Calculated properties

PBEsol gives the band of the rock of CH3 bonded to N (the 2nd highest in wavenumber of 3 such; 2 modes per cell) at the reacting site before the step N-Hf(NH2)(NMe2)2* + NH3 → N-Hf(NH2)2(NMe2)* + HNMe2 (earlier: Hf(NMe2)4 binds at N-H and loses NMe2 as HNMe2, then NH3 replaces the grafted group's NMe2 with NH2, releasing HNMe2) on (0001) surface of β-Si3N4 bearing 6.0 NH2 and 6.0 NH per square nanometer (1.5 nm² cell) (remark: not checked against measurements) an infrared band strength per cell for out-of-plane polarisation of 3.1 km/mol.

rev-vdW-DF2 gives the band of the antisymmetric N-H stretch of weakly hydrogen-bonded NH2 bonded to two Hf (2 modes per cell) at the reacting site after the step N-H* + HfCl4 → N-HfCl3* + HCl on monoclinic HfO2(001) surface after amination, with 3.8 bridging NH2 per nm² and 3.8 bridging OH per nm² (1.1 nm² cell) (remark: not checked against measurements; the product may have lower forms) an infrared band strength per cell for out-of-plane polarisation of 0.2 km/mol.

r2SCAN+rVV10 predicts that the band of the in-plane vibration of H bonded to three Ru (the lower in wavenumber of 2 such; one mode per cell) at the reacting site after the step OMe* → H2C=O* + H* (earlier: OMe is adsorbed alone) on pristine Ru(0001) (1.0 nm² cell) (remark: not checked against measurements; the product may have lower forms) has an infrared band strength per cell for out-of-plane polarisation of 0.0 km/mol.

rev-vdW-DF2 gives the band of the antisymmetric Mo-F stretch of F bonded to Ir and Mo (one mode per cell) at the reacting site after the step MoF6 → MoF5* + F* on bare Ir(111) (1.0 nm² cell) (remark: not checked against measurements; the product may have lower forms) an infrared band strength per cell for out-of-plane polarisation of 0.0 km/mol.

rev-vdW-DF2 predicts that the band of the O-H stretch of hydrogen-bonded OH bonded to two Al and Hf (one mode per cell) at the reacting site after the step O-H* + O-Hf(OH)3* → (O)2Hf(OH)2* + H2O (earlier: HfCl4 binds at O-H and loses Cl as HCl, then H2O replaces the grafted group's Cl with OH, releasing HCl (three times)) on hydroxylated (0001) surface of α-Al2O3 at a bridging OH coverage of 15.3 nm⁻² (1.4 nm² cell) (remark: not checked against measurements; the product may have lower forms) has an infrared band strength per cell for out-of-plane polarisation of 1.3 km/mol.

PBEsol gives the band of the wag of CH2 bonded to C and N (mixed with the umbrella of CH3 bonded to C; 2 modes per cell) at the reacting site after the step O-H* + SiMe3(NEt2) → O-SiMe2(NEt2)* + CH4 on amorphous SiO2 with 4.1 OH per nm² (1.5 nm² cell) (remark: not checked against measurements; one small patch, and a learned potential made the glass; the product may have lower forms; rough, from few k-points) an IR intensity per cell summed over both in-plane directions of 62 km/mol.

PBEsol predicts that the band of the P-H stretch of PH2 bonded to Si (2 modes per cell) at the reacting site after the step PH3(g) → PH2* + H* (at the two atoms of one dimer (bare Si and bare Ge)) on clean (2 × 1) Si(001) surface (2.4 nm² cell) (remark: not checked against measurements; the product may have lower forms) has an infrared band strength per cell for out-of-plane polarisation of 2.8 km/mol.

rev-vdW-DF2 gives the band of the Si-O stretch of OH bonded to Si (mixed with the motion of the slab's own bonds; bend of OH bonded to Si; 2 modes per cell) at the reacting site after the step O-H* + HfCl4 → O-HfCl3* + HCl on Si0.5Ge0.5(100) with OH at each dimer's Si site and H at its Ge site, arranged on alternate sides of the dimer row (1.2 nm² cell) (remark: not checked against measurements; one random arrangement of the alloy; the product may have lower forms) an infrared band strength per cell for out-of-plane polarisation of 0.1 km/mol.

PBEsol gives the band of the bend of OH bonded to Ga (the lower in wavenumber of 2 such; one mode per cell) at the reacting site before the step O-H* + O-ZnEt* → (O)2Zn* + C2H6 (earlier: ZnEt2 binds at O-H and loses Et as C2H6) on amorphous InGaZnO4 with 6.9 OH per nm² (1.2 nm² cell) (remark: not checked against measurements; one small patch, and a learned potential made the glass; rough, from few k-points) an IR intensity per cell summed over both in-plane directions of 77 km/mol.

r2SCAN+rVV10 predicts that the band of the antisymmetric C-H stretch of CH3 bonded to N (2 modes per cell) at the reacting site after the step SiMe3(NMe2) → SiMe3* + NMe2* on bare Al(111) (1.1 nm² cell) (remark: not checked against measurements; the product may have lower forms) has an infrared band strength per cell for out-of-plane polarisation of 13 km/mol.

PBEsol gives the band of the Si-O stretch of OH bonded to Si (mixed with the motion of the slab's own bonds; bend of OH bonded to Si; 7 modes per cell) at the reacting site after the step O-H* + MoO2Cl2 → O-MoO2Cl* + HCl on 4H-SiC(0001) slab with one OH adsorbed on every first-layer Si atom (1.0 nm² cell) (remark: not checked against measurements; an idealized termination; the product may have lower forms; rough, from few k-points) an IR intensity per cell summed over both in-plane directions of 320 km/mol.

PBEsol gives the band of the Si-N stretch of N bonded to three Al and Si (mixed with the symmetric Al-N stretch of N bonded to three Al and Si; skeletal bend at Al bonded to four N; one mode per cell) at the reacting site after the step SiMe3(NMe2) → SiMe3* + NMe2* on bare AlN(10-10) (0.9 nm² cell) (remark: not checked against measurements; the product may have lower forms; rough, from few k-points) an IR intensity per cell summed over both in-plane directions of 2.9 km/mol.

rev-vdW-DF2 predicts that the band of the rock of CH3 bonded to N (mixed with the antisymmetric Hf-N stretch of N bonded to two C and Hf; the 4th highest in wavenumber of 4 such; 3 modes per cell) at the reacting site after the step C-H* + Hf(NMe2)4 → C-Hf(NMe2)3* + HNMe2 on hydrogen-terminated diamond (111) surface with one H on each surface C (0.9 nm² cell) (remark: not checked against measurements; the product may have lower forms) has an infrared band strength per cell for out-of-plane polarisation of 2.7 km/mol.

PBEsol gives the band of the rock of CH3 bonded to N (the highest in wavenumber of 4 such; one mode per cell) at the reacting site after the step SiMe3(NMe2) → SiMe3* + NMe2* on pristine Mo(110) (1.1 nm² cell) (remark: not checked against measurements; the product may have lower forms) an infrared band strength per cell for out-of-plane polarisation of 3.6 km/mol.